{"compound": "AgAlTeSe", "space_group": "I212121", "method": "B1WC", "computed energy gap [eV]": 1.63}